{"compound": "Heusler TiNi2Ga", "space_group": "Fm-3m", "system": "(110) surface, 6.2 Å film", "method": "DFT-r2SCAN", "mean nearest-neighbor separation [angstrom]": 2.451, "geometric slab thickness excluding atomic radii [angstrom]": 4.190, "closest atom–atom distance [angstrom]": 2.407}
{"compound": "CrBr2", "space_group": "P42/mnm", "system": "(001) surface, 9.4 Å film", "method": "DFT-r2SCAN", "mean nearest-neighbor separation [angstrom]": 2.556, "geometric slab thickness excluding atomic radii [angstrom]": 7.269, "closest atom–atom distance [angstrom]": 2.490}
{"compound": "titanium arsenide Ti2As", "space_group": "Pnma, No. 62", "system": "(0 0 1)-oriented surface, slab thickness = 4.1 Å", "method": "DFT-r2SCAN", "mean nearest-neighbor separation [angstrom]": 2.566, "geometric slab thickness excluding atomic radii [angstrom]": 2.375, "closest atom–atom distance [angstrom]": 2.560}
{"compound": "Pd-Cu compound PdCu5", "space_group": "Cmmm, No. 65", "system": "(1 0 0)-oriented surface, slab thickness = 3.7 Å", "method": "DFT-r2SCAN", "mean nearest-neighbor separation [angstrom]": 2.466, "geometric slab thickness excluding atomic radii [angstrom]": 2.121, "closest atom–atom distance [angstrom]": 2.435}
{"compound": "Co-Pt compound CoPt5", "space_group": "Cmmm, No. 65", "system": "(0 1 0)-oriented surface, slab thickness = 5.8 Å", "method": "DFT-r2SCAN", "mean nearest-neighbor separation [angstrom]": 2.674, "geometric slab thickness excluding atomic radii [angstrom]": 3.689, "closest atom–atom distance [angstrom]": 2.672}
{"compound": "InGaNAs", "space_group": "P3m1, No. 156", "system": "(11-20)-oriented surface, slab thickness = 3.8 Å", "method": "DFT-r2SCAN", "mean nearest-neighbor separation [angstrom]": 2.031, "geometric slab thickness excluding atomic radii [angstrom]": 2.938, "closest atom–atom distance [angstrom]": 1.833}
{"compound": "ordered Cd0.6Zn0.4S", "space_group": "Imm2, No. 44", "system": "(1 0 0)-oriented surface, slab thickness = 4.0 Å", "method": "DFT-HSE06", "mean nearest-neighbor separation [angstrom]": 2.323, "geometric slab thickness excluding atomic radii [angstrom]": 2.768, "closest atom–atom distance [angstrom]": 2.254}
{"compound": "Sc-Mn-Rh compound Sc2MnRh3", "space_group": "Cmmm, No. 65", "system": "(0 1 0)-oriented surface, slab thickness = 19.7 Å", "method": "DFT-PBEsol", "mean nearest-neighbor separation [angstrom]": 2.641, "geometric slab thickness excluding atomic radii [angstrom]": 17.57, "closest atom–atom distance [angstrom]": 2.531}
{"compound": "potassium rhodium phosphide KRh2P2", "space_group": "I4/mmm, No. 139", "system": "(1 0 0)-oriented surface, slab thickness = 5.8 Å", "method": "DFT-r2SCAN", "mean nearest-neighbor separation [angstrom]": 2.499, "geometric slab thickness excluding atomic radii [angstrom]": 4.103, "closest atom–atom distance [angstrom]": 2.230}
{"compound": "niobium ruthenium telluride Nb2RuTe4", "system": "thin (110)-oriented layer, approximately 11 Å thick, indexed in the ordered unit cell, with Se on the outermost Te sites", "method": "DFT-PBEsol", "mean nearest-neighbor separation [angstrom]": 2.612, "separation of the outermost nuclei along the surface normal [angstrom]": 9.303, "distance from a substituent to the closest unsubstituted atom of the slab [angstrom]": 2.474}
{"compound": "SnAs", "space_group": "R3m", "system": "sheet, 3 layers", "method": "r²SCAN+D3(BJ)", "mean nearest-neighbor separation [angstrom]": 2.631, "separation of the outermost nuclei along the surface normal [angstrom]": 21.61, "average interlayer spacing [angstrom]": 8.168}
{"compound": "GdPd2Si", "space_group": "Pnma", "system": "(100) surface, 11.0 Å film", "method": "DFT-PBEsol", "mean nearest-neighbor separation [angstrom]": 2.560, "geometric slab thickness excluding atomic radii [angstrom]": 9.497, "closest atom–atom distance [angstrom]": 2.411}
{"compound": "manganese nickel sulfide MnNiS4", "space_group": "C2/m, No. 12", "system": "two-dimensional crystal, 1-layer slab", "method": "r²SCAN+rVV10", "mean nearest-neighbor separation [angstrom]": 2.274, "separation of the outermost nuclei along the surface normal [angstrom]": 2.578, "a-axis lattice constant [angstrom]": 3.321, "b [angstrom]": 5.731}
{"compound": "francium lutetium selenide FrLuSe2", "space_group": "R-3m, No. 166", "system": "(11-20)-oriented surface, slab thickness = 6.2 Å", "method": "DFT-HSE06", "mean nearest-neighbor separation [angstrom]": 2.971, "geometric slab thickness excluding atomic radii [angstrom]": 5.423, "closest atom–atom distance [angstrom]": 2.659}
{"compound": "Sr2NiO3Cl", "space_group": "P4/nmm, No. 129", "system": "(1 0 0)-oriented surface, slab thickness = 5.7 Å", "method": "DFT-r2SCAN", "mean nearest-neighbor separation [angstrom]": 2.213, "geometric slab thickness excluding atomic radii [angstrom]": 4.090, "closest atom–atom distance [angstrom]": 1.822}
{"compound": "Sr2TiO3F2", "space_group": "P4/nmm, No. 129", "system": "(1 0 0)-oriented surface, slab thickness = 5.6 Å", "method": "DFT-HSE06", "mean nearest-neighbor separation [angstrom]": 2.110, "geometric slab thickness excluding atomic radii [angstrom]": 5.520, "closest atom–atom distance [angstrom]": 1.687}
{"compound": "Ru-Co-Ni-Al compound Ru2CoNi2Al5", "space_group": "P4mm, No. 99", "system": "(1 1 0)-oriented surface, slab thickness = 6.2 Å", "method": "DFT-r2SCAN", "mean nearest-neighbor separation [angstrom]": 2.468, "geometric slab thickness excluding atomic radii [angstrom]": 4.231, "closest atom–atom distance [angstrom]": 2.345}
{"compound": "Sc6TeO12", "space_group": "R-3, No. 148", "system": "(10-11)-oriented surface, slab thickness = 11.8 Å", "method": "DFT-HSE06", "mean nearest-neighbor separation [angstrom]": 1.952, "geometric slab thickness excluding atomic radii [angstrom]": 10.85, "closest atom–atom distance [angstrom]": 1.883}
{"compound": "ordered CoGa0.2Al0.8", "space_group": "P4/mmm, No. 123", "system": "(1 1 0)-oriented surface, slab thickness = 6.0 Å", "method": "DFT-r2SCAN", "mean nearest-neighbor separation [angstrom]": 2.413, "geometric slab thickness excluding atomic radii [angstrom]": 4.411, "closest atom–atom distance [angstrom]": 2.363}
{"compound": "Zr-Ni-Cu compound Zr2NiCu", "space_group": "P21/m, No. 11", "system": "(0 0 1)-oriented surface, slab thickness = 17.8 Å", "method": "DFT-r2SCAN", "mean nearest-neighbor separation [angstrom]": 2.577, "geometric slab thickness excluding atomic radii [angstrom]": 16.60, "closest atom–atom distance [angstrom]": 2.461}
{"compound": "Mg-Au-Ag compound MgAuAg3", "space_group": "Cmcm, No. 63", "system": "(1 1 0)-oriented surface, slab thickness = 7.9 Å", "method": "DFT-r2SCAN", "mean nearest-neighbor separation [angstrom]": 2.815, "geometric slab thickness excluding atomic radii [angstrom]": 7.361, "closest atom–atom distance [angstrom]": 2.780}
{"compound": "Pd2AgSn2", "space_group": "P-3m1", "system": "(10-10) surface, 3.9 Å film", "method": "DFT-r2SCAN", "mean nearest-neighbor separation [angstrom]": 2.621, "geometric slab thickness excluding atomic radii [angstrom]": 2.607, "closest atom–atom distance [angstrom]": 2.592}
{"compound": "Pt-Ag compound PtAg", "space_group": "Pmmn, No. 59", "system": "(0 1 0)-oriented surface, slab thickness = 4.7 Å", "method": "DFT-PBEsol", "mean nearest-neighbor separation [angstrom]": 2.710, "geometric slab thickness excluding atomic radii [angstrom]": 2.545, "closest atom–atom distance [angstrom]": 2.645}
{"compound": "Nb-Co compound NbCo2", "space_group": "P63/mmc, No. 194", "system": "(10-10)-oriented surface, slab thickness = 8.2 Å", "method": "DFT-PBEsol", "mean nearest-neighbor separation [angstrom]": 2.409, "geometric slab thickness excluding atomic radii [angstrom]": 6.860, "closest atom–atom distance [angstrom]": 2.228}